{"compound": "Zr2Sc16As6P9S3", "space_group": "P1", "system": "two dopants in close proximity", "method": "vdW-DF-cx", "remark": "doubtful: it includes the strain energy of another functional's geometry", "energy of the pair relative to the two isolated defects [eV]": -0.196}
{"compound": "BaGeAs2", "space_group": "I-42d", "method": "PBEsol+D3(BJ)", "V/N [Å³ per atom]": 26.8}
{"compound": "BaNiO3 (11-20) surface", "space_group": "P63mc", "system": "11.2 Å thick", "method": "HSE06", "computed bandgap energy [eV]": 2.67}
{"compound": "Sr8AuP5", "space_group": "I-4", "system": "Se_P (site 2 of 2), substituted fraction x = 1/10", "method": "PBEsol", "total spin magnetic moment of the cell [μB]": 1, "highest spin moment of any atom [μB]": 0.080}
{"compound": "Sr2Sb", "space_group": "I4/mmm", "system": "(100) surface, 9.9 Å film", "method": "WC", "remark": "doubtful: it includes the strain energy of another functional's geometry", "E_surf [J/m^2]": 0.63}
{"compound": "Co4W2Si3Ge", "space_group": "Amm2", "method": "SevenNet-l3i5 (machine-learned potential)", "frequency of the highest optical mode at Γ in the computed cell [cm^-1]": 545.4, "enthalpy of mixing ΔH_mix from the I4/mmm end members Co2WSi2 and Co2WGe2 [meV atom⁻¹]": -2.340}
{"compound": "Ba2AuCu (0 1 0) surface", "space_group": "Amm2", "system": "9.1 Å thick", "method": "AM05", "remark": "doubtful", "N(E) within ~0.2 eV of EF [states/eV per atom]": 0.825}
{"compound": "Cu5Al2Si", "space_group": "I4/mmm", "system": "(100) surface, 5.6 Å film", "method": "LDA", "work function [eV]": 4.75}